First-principles data

## non-crystalline In-Zn oxide of metal composition In:Zn = 2:1, Zn atom (bonded to 4 O; 2.86 Å from the defect) at interstitial H (charge -1; as H on metal; nearest metals In at 1.8 Å, In at 1.9 Å, Zn at 2.9 Å, In at 3.0 Å and In at 3.2 Å)
LAK on r²SCAN geometries results
remark: such values missed their lab check; a learned potential made the glass; usually not the lowest form at this charge
⁶⁷Zn quadrupolar coupling constant C_Q: -23.0 MHz

## substitutional N on the O site in amorphous In-Ga-O (In:Ga = 1:5), at an O site originally bonded to Ga at 1.84 Å, Ga at 1.91 Å, Ga at 1.95 Å, Fermi level at the conduction band minimum, against ½N2 and ½O2
HISS results
remark: a learned potential made the glass; not checked against measurements, and a related check on crystals missed; one site in one model
formation energy in charge state +1: 6.25 eV
formation energy in charge state -1: 3.06 eV